Simulation summary

| Crystal | Symmetry | Method | Result |
|---|---|---|---|
| Sn2Pd4YCa | P-6m2 | r²SCAN | worst-axis ρ0λ 18.4 ×10⁻¹⁶ Ω m² |
| Zn3Au | P63/mmc | r²SCAN | worst-axis ρ0λ 20.1 ×10⁻¹⁶ Ω m² |
| ZnPtSc3 | Cmcm | r²SCAN | worst-axis ρ0λ 48.5 ×10⁻¹⁶ Ω m² |
| Sr2Ir3AgSb4 | P-4m2 | r²SCAN | worst-axis ρ0λ 43.1 ×10⁻¹⁶ Ω m² |
| PtCoFeTa | Pmmm | r²SCAN | worst-axis ρ0λ 19.1 ×10⁻¹⁶ Ω m²; current spin polarization -58 % |
| AlNi6Nb | P-6m2 | r²SCAN | worst-axis ρ0λ 54.5 ×10⁻¹⁶ Ω m² |
| Chevrel-phase Mo6YSe8 | - | r²SCAN | worst-axis ρ0λ 107 ×10⁻¹⁶ Ω m² |
| InPdZr | P-62m | r²SCAN | worst-axis ρ0λ 174 ×10⁻¹⁶ Ω m² |
| InGd2 | P63/mmc | r²SCAN | worst-axis ρ0λ 25.1 ×10⁻¹⁶ Ω m²; current spin polarization 33 % |
| Sn3Ni12Te | P4/mmm | r²SCAN | worst-axis ρ0λ 66.1 ×10⁻¹⁶ Ω m² |
| La2Rh3CuAs4 | P-4m2 | r²SCAN | worst-axis ρ0λ 54.5 ×10⁻¹⁶ Ω m² |
| IrCrTi2 | P4/mmm | r²SCAN | worst-axis ρ0λ 14.3 ×10⁻¹⁶ Ω m²; current spin polarization -41 % |
| InRhMg | P42/mmc | r²SCAN | worst-axis ρ0λ 24.4 ×10⁻¹⁶ Ω m² |
| Be3Au4 | I4/mmm | r²SCAN | worst-axis ρ0λ 24.4 ×10⁻¹⁶ Ω m² |
| Al3Mg9Sr | C2/m | r²SCAN | worst-axis ρ0λ 22.0 ×10⁻¹⁶ Ω m² |
| Mg3Ag4 | R-3 | r²SCAN | worst-axis ρ0λ 10.5 ×10⁻¹⁶ Ω m² |
| Hf3ScCa4As8 | R-3m | r²SCAN | worst-axis ρ0λ 79.7 ×10⁻¹⁶ Ω m² |
| Mg5LaGe2 | Immm | r²SCAN | worst-axis ρ0λ 51.0 ×10⁻¹⁶ Ω m² |
| Pd5SrAs3 | Cmcm | r²SCAN | worst-axis ρ0λ 42.0 ×10⁻¹⁶ Ω m² |
| Sc4Zr2Ga3N3 | C2/c | r²SCAN | worst-axis ρ0λ 51.3 ×10⁻¹⁶ Ω m² |
| Al2La3Ca | Pmc21 | r²SCAN | worst-axis ρ0λ 43.3 ×10⁻¹⁶ Ω m²; current spin polarization 8 % |
| Pt6Si5 | P21/m | r²SCAN | worst-axis ρ0λ 116 ×10⁻¹⁶ Ω m² |
| In2CoLa | Cmcm | r²SCAN | worst-axis ρ0λ 27.7 ×10⁻¹⁶ Ω m² |
| Pt4Rh4Cr | I4/mmm | r²SCAN | worst-axis ρ0λ 6.65 ×10⁻¹⁶ Ω m²; current spin polarization 5 % |
| RhLa6Ge2 | P-62m | r²SCAN | worst-axis ρ0λ 24.2 ×10⁻¹⁶ Ω m²; current spin polarization 18 % |
| Pd4Sr2AsP3 | P-4m2 | r²SCAN | worst-axis ρ0λ 45.9 ×10⁻¹⁶ Ω m² |
| Sc4Y3S8 | C2/m | r²SCAN | worst-axis ρ0λ 18.3 ×10⁻¹⁶ Ω m² |
| AlAu2Zr3 | P4/mmm | r²SCAN | worst-axis ρ0λ 30.7 ×10⁻¹⁶ Ω m² |
| Ag2Zr3Mg2 | Cmmm | r²SCAN | worst-axis ρ0λ 32.9 ×10⁻¹⁶ Ω m² |
| Fe5Co3 | C2/m | r²SCAN | worst-axis ρ0λ 10.3 ×10⁻¹⁶ Ω m²; current spin polarization 72 % |
| Ni2SrBaP2 | P-3m1 | r²SCAN | worst-axis ρ0λ 213 ×10⁻¹⁶ Ω m²; current spin polarization -9 % |
| ZrHf2Ge | Cmcm | r²SCAN | worst-axis ρ0λ 38.4 ×10⁻¹⁶ Ω m² |